{"compound": "Si", "space_group": "Fd-3m", "system": "interstitial Ge at the Lomer edge dislocation, Burgers vector 1/2⟨110⟩, line along ⟨110⟩, glide plane (001), core structure: 5/7 ring, one defect per 15.4 Å of line", "method": "dielectric-dependent r2SCAN hybrid on r2SCAN geometries", "remark": "the same calculation in r2SCAN missed its lab check; the crystal between the cell's cores is strongly sheared", "binding energy to the dislocation (positive = attractive) for a mid-gap Fermi level, charge state 0 at the core and +2 in the bulk [eV]": 2.50}